With HSE12s, we obtain for the Al-Ni compound Al$_7$Ni$_5$ in Pmm2, #25 a near-Fermi-level density of states (DOS, window half-width ≈ 0.4 eV) of 0.323 states/eV per atom.
Calculations on EuHg in Pm-3m with HSE yield a near-Fermi-level density of states (DOS, window half-width ≈ 0.4 eV) of 0.600 states/eV per atom, a spin polarisation near the Fermi level of -0.52 %, a G$_{Hill}$ of 18.12 GPa, a Hill Young's modulus E$_H$ of 45.39 GPa, a largest local spin magnetic moment μ$_{spin}$ of 7.044 Bohr magnetons and a Hill-averaged Poisson ratio of 0.252.
Calculations on the Ni-Au-In-Bi compound Ni$_{10}$Au$_2$In$_3$Bi in Pmmm, #47 with r²SCAN yield a near-Fermi-level density of states (DOS, window half-width ≈ 0.4 eV) of 0.784 states/eV per atom.
Calculations on Sn$_3$WS$_2$Se$_6$ in P3m1, #156 with LDA yield a near-Fermi-level density of states (DOS, window half-width ≈ 0.4 eV) of 0.306 states/eV per atom.
With r²SCAN, we obtain for the Sc-Pd-Ga compound Sc$_2$Pd$_9$Ga in P4/mmm, #123 a near-Fermi-level density of states (DOS, window half-width ≈ 0.4 eV) of 0.612 states/eV per atom, a G$_{Hill}$ of 55.77 GPa, a Hill Young's modulus E$_H$ of 150.3 GPa, an elastic constant C$_{11}$ of 203.9 GPa, an elastic constant C$_{12}$ of 142.2 GPa and an elastic constant C$_{13}$ of 144.7 GPa.
With HSE, we obtain for Sn$_6$AuAg$_2$Ni$_3$Pd$_3$ in R3, #146 (-2% (10$\bar{1}$0) biaxial strain) a near-Fermi-level density of states (DOS, window half-width ≈ 0.4 eV) of 0.269 states/eV per atom, an E(ε) − E(0) of 8.261 meV/atom and a half-trace of the in-plane stress tensor (compression negative) of -4.169 GPa.
With GGA-PBEsol, we obtain for vanadium nickel silicide (VNiSi) in Pnma, #62 (-2.4% uniaxial strain parallel to [001]) a near-Fermi-level density of states (DOS, window half-width ≈ 0.4 eV) of 0.805 states/eV per atom, an E(ε) − E(0) of 5.214 meV/atom and a σ$_{uniaxial}$ (tensile > 0) of -6.146 GPa.
With r²SCAN, we obtain for the Nb-Co-Pt compound Nb$_3$Co$_8$Pt in P3m1, #156 (pressurized to 12 GPa) (remark: doubtful: the average over energy may be far from the value at the Fermi level itself, and can even change the other way) a near-Fermi-level density of states (DOS, window half-width ≈ 0.4 eV) of 1.095 states/eV per atom and a spin polarisation near the Fermi level of -25.90 %.
With SCAN, we obtain for triclinic copper(II) tungstate (+2.4% (001) biaxial strain) a near-Fermi-level density of states (DOS, window half-width ≈ 0.4 eV) of 0.351 states/eV per atom.
With GGA-PBEsol, we obtain for ruthenium nickel germanide (Ru$_5$Ni$_2$Ge$_4$) in P3m1, #156 a near-Fermi-level density of states (DOS, window half-width ≈ 0.4 eV) of 0.774 states/eV per atom.
Calculations on Sn$_2$Cd$_4$STe$_5$ in P3m1, #156 with WC yield a near-Fermi-level density of states (DOS, window half-width ≈ 0.4 eV) of 0.194 states/eV per atom.
With GGA-PBEsol, we obtain for tantalum chromium carbide (Ta$_4$Cr$_3$C$_7$) in R3, #146 (↑↑↓) a near-Fermi-level density of states (DOS, window half-width ≈ 0.4 eV) of 0.511 states/eV per atom, a spin polarisation near the Fermi level of 1.35 %, a largest local spin magnetic moment μ$_{spin}$ of 1.488 Bohr magnetons and a total energy with respect to the solution started from parallel spins of 10.29 meV per Cr atom.
With r²SCAN, we obtain for Hf8NiCo3 in P4/mmm (+0.75% biaxial strain in the (001) plane) a near-Fermi-level density of states (DOS, window half-width ≈ 0.4 eV) of 0.833 states/eV per atom, a spin polarisation near the Fermi level of -6.10 %, a largest local spin magnetic moment μ$_{spin}$ of 1.506 Bohr magnetons, an E(ε) − E(0) of 1.394 meV/atom and a half-trace of the in-plane stress tensor (compression negative) of 1.336 GPa.
Calculations on lithium scandium palladium germanide (LiScPdGe) in P$\bar{4}$3m, #215 (-1% (111) biaxial strain) with GGA-PBEsol yield a near-Fermi-level density of states (DOS, window half-width ≈ 0.4 eV) of 0.458 states/eV per atom, an E(ε) − E(0) of 1.699 meV/atom and a half-trace of the in-plane stress tensor (compression negative) of -1.678 GPa.
Calculations on CdCu$_2$SiS$_4$ in Ama2, #40 with PBEsol+D3 yield a near-Fermi-level density of states (DOS, window half-width ≈ 0.4 eV) of 0.236 states/eV per atom.
With optB88-vdW, we obtain for tantalum molybdenum tungsten telluride (TaMo$_2$WTe$_8$) in Imm2, #44 a near-Fermi-level density of states (DOS, window half-width ≈ 0.4 eV) of 0.350 states/eV per atom.